Calculated properties

Task: estimate the DFT (r2SCAN) result for AgReO4 [I41/a] (+2.4% biaxial strain in the (100) plane) (remark: doubtful).
Answer: hole mass (harmonic mean over directions) 2.355 m_e

Task: estimate the DFT (PBE) result for O4TiW [Pmn2_1] ([010], [001] shear strain component = +3.6%).
Answer: energy relative to the unstrained cell 9.957 meV/atom and shear stress 7.919 GPa

Q: What does DFT (PBEsol) give for a nanosheet of AgF?
A: The work function is 7.38 eV.

Q: What does DFT (r2SCAN) give for novgorodovaite (CaCH2O3Cl) (-1% (001) biaxial strain) (remark: doubtful)?
A: The hole mass (harmonic mean over directions) is 2.743 m_e.